First-principles data

We ran r2SCAN on Co4Al11 (space group P-1) and found that its mean Bader charge on cobalt atoms is -3.85 e and its mean Bader charge on aluminum atoms is 1.40 e. We ran r2SCAN on the 119Sn Mössbauer spectrum of Mg2SnF6 (space group P-31m) and found that its Sn isomer shift δ (vs. CaSnO3 or SnO2) is 4.66 mm/s, its ΔEQ(Sn) is 0.17 mm/s, its main component Vzz of the EFG tensor at Sn is -2.05 ×10²¹ V/m² and its ηQ(Sn) is 0.00. We ran r2SCAN on DyAl2Si2 (space group P-3m1) and found that its formation enthalpy is -0.42 eV atom⁻¹. We ran r2SCAN on praseodymium arsenate (PrAsO4) (space group I41/a) and found that its B/G is 2.38, its vl is 6.17 km s⁻¹, its shear sound velocity is 3.20 km s⁻¹, its mean sound velocity vm is 3.58 km s⁻¹, its Debye temperature is 454 K and its minimal lattice thermal conductivity (k_min) is 1.3 W/mK.